Calculated properties

When the neutral Ni_S defect in pyrite-type NiS₂ (No. 205) (supercell of 24 atoms, under nickel-rich conditions) is calculated with MS2 (remark: doubtful: it includes the strain energy of another functional's geometry), the E_f is 0.8 eV.

When a neutral O interstitial in Ga6P5As (P3m1) (36-atom cell, from the pure elements) is calculated with AM05 (remark: doubtful: it includes the strain energy of another functional's geometry), the E_f is -1.1 eV.

We ran PBEsol on a neutral Pt interstitial in orthorhombic PtSi (Pnma) (32-atom cell, Si-rich) and found that its E_f is 3.5 eV.

We ran PET-OMat-S+D3(BJ) (machine-learned potential) on a neutral Cl vacancy (next to 2 Br, 4 Cl, 4 Cs and 4 Rb) in Cs3Rb3Cl3IBr2 (Cmm2) (36-atom cell, from the pure elements) and found that its E_f is 4.4 eV.